Computed values

According to DFT-PBE, Zn2NiO3 (space group P-3m1) has a bulk modulus of 173 GPa.
According to DFT-PBE, W3Pt (space group Pm-3m) has a bulk modulus of 300 GPa.
At the CHGNet 0.3.0 (machine-learned potential) level, CrAsO4 (space group I-4) shows a bulk modulus of 21 GPa.
According to PET-MAD-S 1.6 (machine-learned potential), ordered Si1.5Ge1.5N4 (space group R3) has a bulk modulus of 244 GPa.
According to DFT (LDA), PbGe5 (space group I-4m2) has a bulk modulus of 61 GPa.
At the SevenNet-0 (machine-learned potential) level, MnTi2S2Se2 (space group C2/m) shows a bulk modulus of 57 GPa.
At the DFT-PBEsol level, WSi (space group P-6m2) shows a bulk modulus of 232 GPa.
According to PET-OMAD-S (machine-learned potential), Rb4HgP2 (space group R-3m) has a bulk modulus of 16 GPa.
At the PET-OMat-S (machine-learned potential) level, Zr6NiZn (space group Pm-3) shows a bulk modulus of 94 GPa.
According to PET-OMat-S (machine-learned potential), PbSi5N8 (space group Pm) has a bulk modulus of 149 GPa.
According to DFT-PBE, B2 MgLa (space group Pm-3m) has a bulk modulus of 35 GPa.
At the PET-OMat-S (machine-learned potential) level, YAl7N8 (space group P4/mmm) shows a bulk modulus of 204 GPa.